Calculated properties

Crystal; Space group; Method; Result
CuPb₂O₂IBr; Cm; r2SCAN+rVV10; "hole density of states mass 1.5 m_e; effective density of valence states at 300 K 4.8e+19 per cm³; distance to the next valence band of its spin 0.18 eV"
TlF₄; C2/m; r2SCAN+rVV10; "hole density of states mass 14 m_e; effective density of valence states at 300 K 1.3e+21 per cm³; distance to the next valence band 0.00 eV"